Computed values

Compound & Space group & System & Functional & Remark & Result \\
\hline
AlCl3 on the Al/Ni-terminated (110) facet of NiAl after preadsorption of 3.7 Cp rings per nm² & - & periodic surface cell of 1.64 square nanometres & RPBE//rev-vdW-DF2 & the same calculation in rev-vdW-DF2 missed its lab check on clean surfaces; an adsorbed state may be short-lived; the clean surface's cell may differ in width; it binds differently on the clean surface & change in adsorption energy from the clean surface (positive if weaker) 0.35 eV \\
bond-breaking step HCHO* → HCO* + hydrogen adatom on iridium (111) with a preadsorbed CH$_2$CHCH$_2$ density of 2.9 nm⁻² & - & 1.03 nm² cell & harmonic transition-state theory on r²SCAN+rVV10//rev-vdW-DF2 & the same calculation in rev-vdW-DF2 missed its lab check on clean surfaces' barriers; any barrier to entering the layer is left out; the saddle is mainly another motion than the bond's breaking & log10 of the reaction probability per collision from the gas (300 °C, if the layer doesn't block it) 0.0 \\
gas-phase reaction NiO → Ni + O & - & - & a collision-limit estimate on CCSD(T)//PBE0-D3(BJ) with Lindemann falloff & not checked against measurements; a large T1 diagnostic; the program warned about an electronic state; a ground state's spin is unsure & log10 of an upper bound on the rate constant in s⁻¹ (300 °C, in 100 Pa of N2) -28.1 \\
monoclinic HfO$_2$ & P2$_1$/c & pair made of an Y substitutional on Hf and a W substitutional on Hf, charge 0, spin 1/2, about C1 symmetry, nucleus: O with 1 W at 2.11 Å and 3 Hf at 2.17 to 2.27 Å, 2.11 Å from the atom with the most spin & HSE & - & principal ¹⁷O hyperfine value (smallest in size) 3.82 MHz; principal ¹⁷O hyperfine value (middle in size) 5.30 MHz; principal ¹⁷O hyperfine value (largest in size) -10.0 MHz; core-polarization part of the isotropic ¹⁷O hyperfine coupling 2.23 MHz \\
the reaction SiCl2* → SiCl* + Cl* on Si-terminated HfSi(210) (axes b < c < a) & - & - & optB88-vdW//rev-vdW-DF2 & not checked against measurements & reaction energy (each species adsorbed separately) -0.36 eV \\
gaseous W(C2H4)(CO)5 & - & name: pentacarbonyl(ethylene)tungsten & G0W0@ωB97X-D3(BJ)//ωB97X-D3(BJ) & not checked against measurements & binding energy of occupied level 1 (counted from the highest, with levels of like energy grouped) 7.7 eV; binding energy of occupied level 2 (counted from the highest, with levels of like energy grouped) 8.0 eV; binding energy of occupied level 3 (counted from the highest, with levels of like energy grouped) 8.3 eV; binding energy of occupied level 4 (counted from the highest, with levels of like energy grouped) 11.0 eV; binding energy of occupied level 5 (counted from the highest, with levels of like energy grouped) 13.4 eV; binding energy of occupied level 6 (counted from the highest, with levels of like energy grouped) 13.8 eV \\
amorphous In-Ga-Zn oxide (In:Ga:Zn = 2:1:2) & - & O atom (bonded to 2 In and 1 Zn; 3.59 Å from the defect) at interstitial H (charge -1; as H on metal; nearest metals Zn at 1.7 Å, Zn at 1.8 Å, In at 3.0 Å, Ga at 3.0 Å and In at 3.2 Å) & r²SCAN & such values missed their lab check; a learned potential made the glass; usually not the lowest form at this charge & quadrupole coupling C_Q of ¹⁷O 5.78 MHz; field-gradient asymmetry η 0.86 \\
gas-phase dissociative ionization e⁻ + Ir(Me-amd) → Ir + Me-amd⁺ (rearranged) + 2 e⁻ & - & Me-amd: N,N'-dimethylacetamidinato & CCSD(T)//ωB97X-D3(BJ) & not checked against measurements; includes a large, rough spin-orbit shift & thermochemical threshold energy at 0 K 11.42 eV \\
SiH(SiH$_3$)(OH)-H + F⁻ (aqueous Si-H cleavage, Si cluster model) & - & 3 further explicit waters, etchant at 1 mol/L, associative path & ωB97M-V/C-PCM//B3LYP-D4 & this method missed its lab check & Gibbs energy barrier at 25 °C (largest rise from the reactants or any minimum reached first) 75.7 kJ/mol; log10 of the Eyring rate per bond in s⁻¹ (25 °C, 1 mol/L of etchant) -0.5 \\
OH on Te's site in free-standing monolayer 2H-WTe2 & - & - & HSE & the same atoms are lower as another defect; a charge is only barely stable; such values missed their lab check & transition level above valence band (0/-1) 1.46 eV; transition level below conduction band (0/-1) 0.07 eV; transition level relative to the vacuum level (0/-1) -3.54 eV \\
cubic AlRu & Pm$\bar{3}$m & interstitial I (I$_{i}$) diffusion, at rest I takes a site of Al and pushes that atom out, under 1 bar of I2, as if the solution stayed dilute and no compound formed & PBEsol + harmonic transition-state theory on rescaled r²SCAN geometries and vibrations & not checked against measurements; the lowest interstitial has a host atom off its site, which may take a high barrier to reach; the small cell strains the interstitial, raising its energy; the small cell strains the saddle, raising its energy; reaching this path from the most stable site may cost more & log10 of the permeability in atoms/(m s) (100 °C) -111.8; log10 of the permeability in atoms/(m s) (400 °C) -54.1; log10 of the permeability in atoms/(m s) (800 °C) -27.3 \\
a-InGaZnO (In:Ga:Zn = 3:2:1) & - & In atom (bonded to 5 O at 2.08 to 2.37 Å), defect-free, quenched sample 7 & LAK on r²SCAN geometries & such values missed their lab check, which had only other elements; a learned potential made the glass & quadrupole coupling C_Q of ¹¹⁵In 272 MHz \\
amorphous gallium zinc oxide with an atomic Ga:Zn ratio of 1:2 & - & Ga atom (bonded to 4 O; 3.98 Å from the defect) at interstitial H (charge -1; as H on metal; nearest metals Zn at 1.6 Å, Zn at 1.7 Å, Zn at 2.9 Å, Zn at 3.1 Å and Ga at 3.2 Å) & HSE06 on r²SCAN geometries & such values missed their lab check; a learned potential made the glass; usually not the lowest form at this charge & quadrupole coupling C_Q of ⁷¹Ga 27.1 MHz \\
bare rutile TiO$_2$(110) & - & ordered monolayer of the phosphonic acid C6H6F9O3P (R-PO(OH)2 → RPO3H* + H*, R = 1H,1H,2H,2H-perfluorohexyl, H* on a surface anion) & optB88-vdW on rev-vdW-DF2 geometries & not checked against measurements; sensitive to the slab's thickness; a small difference, which magnifies errors & reaction energy per added molecule (on going from 2.09 to 2.61 per nm², negative if favourable) -3.1 eV \\
β-Si$_3$N$_4$(0001) with 6.0 NH$_2$/nm² and 6.0 NH/nm² & - & band of the symmetric N-H stretch of NH2 bonded to Hf (2 modes per cell) at the reacting site after the step N-Hf(NH2)(NEtMe)2* + NH3 → N-Hf(NH2)2(NEtMe)* + HNEtMe (earlier: Hf(NEtMe)4 binds at N-H and loses NEtMe as HNEtMe, then NH3 replaces the grafted group's NEtMe with NH2, releasing HNEtMe), 1.5 nm² cell & rev-vdW-DF2 & not checked against measurements; the product may have lower forms & infrared intensity (per cell, field normal to the surface) 2.8 km/mol \\
bare InP(110) & - & N atom (bonded to 2 C and Hf, and to In of the surface) of intact adsorbed HfCp(NMe2)3, coverage 0.68 per nm² & r²SCAN ΔSCF on r²SCAN+rVV10 geometries & not checked against measurements & core-level N 1s binding-energy shift (relative to N bonded to 2 C and Hf in gaseous HfCp(NMe2)3, a mean over 3 such atoms) 0.42 eV; initial-state part of the N 1s shift (relative to N bonded to 2 C and Hf in gaseous HfCp(NMe2)3, a mean over 3 such atoms) 2.01 eV; final-state (screening) part of the N 1s shift (relative to N bonded to 2 C and Hf in gaseous HfCp(NMe2)3, a mean over 3 such atoms) -1.59 eV \\